DFT results

## Na₄HgTe₂ (sodium mercury telluride) [P4/mmm], (2 0 1) surface plane
r2SCAN results
specific surface energy: 0.25 J/m^2

## D024 TiPd₃(20-21) slab
r2SCAN results
specific surface energy: 1.99 J/m^2

## B2 C2 La1(0 0 1) slab [P4/mbm]
r²SCAN+rVV10 results
specific surface energy: 1.73 J/m^2

## Ba₂Nb₅O₉ (barium niobium oxide) [P4/mmm], (1 0 0) surface plane
r2SCAN results
specific surface energy: 1.33 J/m^2

## Zr₂Mo₃C₅ (zirconium molybdenum carbide) [P6₃/mmc], (10-11) surface plane
r2SCAN results
specific surface energy: 2.71 J/m^2

## MgTi₂O₃ (magnesium titanium oxide) [R-3m], (01-12) surface plane
r2SCAN results
specific surface energy: 1.69 J/m^2

## LiMnSe₂ (lithium manganese selenide) [I-42d], (2 1 3) surface plane
r2SCAN results
specific surface energy: 0.38 J/m^2

## La₁₅CuO₂₄ (lanthanum copper oxide) [I4/m], (1 1 1) surface plane
r2SCAN results
specific surface energy: 0.84 J/m^2

## Rb7Ce3GdMnS12 [C2], (110) surface
r²SCAN+rVV10 results
remark: may be polar
specific surface energy: 0.52 J/m^2

## Ac2 O12 Te3(0 1 0) slab [C2/c]
r2SCAN results
specific surface energy: 0.51 J/m^2

## Ba1 Sb2 Te4(1 1 1) slab [Pnma]
r²SCAN+rVV10 results
specific surface energy: 0.41 J/m^2

## CaScHf3N5 [R3m], (10-17) surface
r2SCAN results
specific surface energy: 1.74 J/m^2

## ScTe₂ (scandium telluride) [Pa-3], (2 1 0) surface plane
r²SCAN+rVV10 results
specific surface energy: 0.26 J/m^2

## Gd2 O2 Se2 V1(0001) slab [R-3m]
r2SCAN results
remark: may be polar
specific surface energy: 1.32 J/m^2

## Ti2Al2N [P-3m1], (0001) surface
PBEsol results
specific surface energy: 1.05 J/m^2

## Na₂MoO₄ (sodium molybdenum oxide) [P-1], (1 1 0) surface plane
r2SCAN results
remark: perhaps lowered by a distortion
specific surface energy: 0.37 J/m^2

## I2 Sb2 V1(0001) slab [P-3m1]
r²SCAN+rVV10 results
specific surface energy: 0.12 J/m^2

## Rb₅Ce₂GdS₈ (rubidium cerium gadolinium sulfide) [C2/m], (1 1 -1) surface plane
r²SCAN+rVV10 results
remark: perhaps lowered by a distortion
specific surface energy: 0.55 J/m^2

## Hf-Mo compound HfMo [Pm-3m], (2 1 0) surface plane
r2SCAN results
specific surface energy: 2.19 J/m^2

## GdAgHg7Cd3Te4Se8 [P1], (010) surface
r2SCAN results
specific surface energy: 0.18 J/m^2

## TaIr7 [P4/mmm], (001) surface
r2SCAN results
specific surface energy: 2.99 J/m^2

## Ag1 Cu1 Si1 Sr1 Te4(0 0 1) slab [I-4]
r2SCAN results
remark: perhaps lowered by a distortion
specific surface energy: 0.36 J/m^2

## B2 CuZn(2 1 1) slab
r2SCAN results
specific surface energy: 1.41 J/m^2

## Ga₂Te₃ (gallium telluride) [C222₁], (1 1 0) surface plane
r²SCAN+rVV10 results
specific surface energy: 0.43 J/m^2